Calculated properties

crystal	symmetry	case	theory	density of states within about 0.2 eV of the Fermi level [states/eV per atom]
Zr3Co2PdAl3(10-10) slab	#189	6.0 Å film	LDA	1.061
Hf4NiGe(100) slab	#97	9.7 Å film	PBEsol	1.153